compound & symmetry & system & theory & remark & result \\
\hline
gaseous ZnCl(dmp) & - & name: chloro(3-dimethylaminopropyl)zinc & ωB97M-V//ωB97X-D3(BJ) & - & C(2p) character of the hole left by vertical ionisation 46 %; N(2p) character of the hole left by vertical ionisation 24 %; H(1s) character of the hole left by vertical ionisation 10 %; Zn(4s) character of the hole left by vertical ionisation 5 %; Cl(3p) character of the hole left by vertical ionisation 5 %; root-mean-square radius of the orbital emptied on vertical ionisation 2.1 angstrom \\
polar orthorhombic HfO$_2$ & Pca2$_1$ & W interstitial defect & DFT-HSE06 & a lower state may be missing; spin-orbit coupling matters here, and is left out; less sure for a partly filled d or f shell; an unsure finite-size correction; the host's gap may be too narrow; this method missed its lab check & trap level E$_t$ − E$_v$ (6+/5+) 1.53 eV; trap depth E$_c$ − E$_t$ (6+/5+) 4.54 eV \\
the aqueous reaction H2O + Si(OH)3(SiH2OH) → SiH3(OH) + Si(OH)4 & - & undissociated molecules at 1 mol/L in pure water, no explicit solvent & DLPNO-CCSD(T)/CBS//B3LYP-D4 plus ωB97M-V/SMD solvation & checked against only a few measurements & free energy of reaction ΔG$_r$ (T = 25 °C) -135.7 kJ/mol \\
Si–Co pair (neutral atoms, isolated) & - & b = 0 trajectory on the lowest electronic state found, as a function of relative translational energy & scalar-relativistic CCSD(T) & not checked against measurements & distance of closest approach at 1 eV 1.578 angstrom; distance of closest approach at 3 eV 1.500 angstrom; distance of closest approach at 10 eV 1.326 angstrom; distance of closest approach at 30 eV 1.112 angstrom; distance of closest approach at 100 eV 0.878 angstrom; distance of closest approach at 300 eV 0.672 angstrom \\
H/GaN(0001) & - & reaction H(g) + H* → H2(g) (abstraction by a radical) at a surface Ga atom, θ(H) = 3/4, in-plane cell area 1.05 nm² & r2SCAN+rVV10 & - & difference in zero-point energy between the separated products and the separated reactants (products minus reactants) 0.07 eV \\
a-In-Ga-O (cation ratio In:Ga = 1:2) & - & O atom (bonded to 2 In and 1 Ga at 1.93 to 2.15 Å), quenched sample no. 1, free of defects & HSE06 on r2SCAN geometries & such values missed their lab check; a learned potential made the glass & ¹⁷O quadrupolar coupling constant C_Q -3.16 MHz \\
gaseous RuHF & - & name: fluorohydridoruthenium & PBE0-D3(BJ)//ωB97X-D3(BJ) & the singlet is spin-contaminated, so the true gap may differ much; a ground state's spin is unsure & ΔE(quintet → singlet) excluding zero-point energy 0.61 eV \\
scandium and vanadium co-doped tetragonal-phase ZrO$_2$ (P42/nmc), at 6.25% and 6.25% of cation sites, respectively & - & unstressed, disorder represented by a single Zr$_{28}$Sc$_2$V$_2$O$_{64}$ quasirandom cell & DFT-PBEsol & not checked against measurements; the tetragonal cell is distorted, and is tetragonal only on average & short lattice constant of the pseudocubic cell 5.063 angstrom; second-longest pseudocubic lattice parameter 5.084 angstrom; longest pseudocubic axis 5.175 angstrom \\
single Re atom on freestanding pristine graphene & - & - & RPBE on r2SCAN+rVV10 geometries & the same calculation in r2SCAN+rVV10 missed its lab check; a second code binds it more weakly & binding energy at the most stable site, relative to the free atom (positive = bound) -0.55 eV; energy at the top of the pass-through barrier, relative to the atom far from the sheet 5.90 eV \\
underdense amorphous InGaZnO$_4$ of density 5.53 g/cm³ & - & Zn atom (bonded to 4 O; 2.50 Å from the defect) at interstitial H (charge -1; as a hydroxyl; nearest metals Zn at 2.5 Å, Zn at 2.5 Å, In at 2.6 Å, Ga at 2.7 Å and Ga at 2.9 Å) & DFT-r2SCAN & not checked against measurements; a learned potential made the glass; metals trap two of the electrons, and in HSE06 such forms are almost never as stable as charge +1; without the cell's charged background, about 0.2 eV higher per unit of positive charge; with the core hole its sign may differ & Zn 1s BE shift (initial state only) vs. mean Zn BE of the defect-free film -0.07 eV; ΔE$_B$(Zn 1s, initial state) with respect to the same site in the defect-free cell -0.10 eV \\
a-Si$_3$N$_4$ with 4.3 NH$_2$/nm² and 4.3 NH/nm² & - & RuO4 adsorbed on a full inhibitor layer of pivalic acid (bound by tBuCOOH + NH2* → C5H9O2* + NH3; 3.4 per nm²), less one molecule per cell,, 1.16 nm² surface unit cell & r2SCAN+rVV10 & not checked against measurements; one patch of a glass that a learned potential made; the slab has a lower form & adsorption energy for molecular (undissociated) adsorption, negative if favourable -0.75 eV \\
SiGe (F-43m) with Sn on 3.12% of the Ge sites (7.3×10²⁰ cm⁻³) & - & ordered alloy, periodic array of neutral dopants, at the undoped r2SCAN lattice, no spin-orbit coupling & HSE06 on r2SCAN geometries & not checked against measurements & electron–dopant coupling strength (RMS matrix element × cell volume, Δk = 0.57 Å⁻¹, 0.04 eV from the CB edge) 12 eV Å³ \\